At the r2SCAN+rVV10 level, the reaction Hf(NMe2)4 → Hf(NMe2)3* + NMe2* (Hf(NMe2)4 = tetrakis(dimethylamido)hafnium) at a full inhibitor layer of methoxytrimethylsilane (bound by SiMe3(OMe) → SiC4H11O* + ½ H2; 2.7 per nm²) on clean W(110) surface (1.48 nm² cell) (remark: the inhibitors move aside, over an unknown barrier) shows a Hf–N distance of the forming or breaking bond in the activated complex of 2.96 Å and a N–W distance of the forming or breaking bond in the activated complex of 2.25 Å.